Calculated properties

TlBa4Pb2InO12 (R-3) by r2SCAN+rVV10 → net magnetic moment μ 0.00 μB/atom